crystal, space group, system, method, result
Ga3 In1 P2 Sb2, No. 35, -, PBEsol, minimum optical phonon frequency ω_min at the Γ point (imaginary modes negative) 52.12 cm-1
SrCaMg4O6, C2/m, +1% biaxial strain in the (001) plane, rigid-ion Morse (force field), strain-induced change in total energy 1.703 meV/atom; average in-plane stress (σ_xx + σ_yy)/2 (tensile > 0) 2.251 GPa
Zn2GeSiN4, I-42m, -, PET-OMat-S (machine-learned potential), mean atomic volume 11.1 Å3/atom
Ga1 In4 N4 Sb1, No. 160, with the lattice vectors of In4AlN4Sb, r²SCAN+rVV10, computed VBM–CBM gap 0.00 eV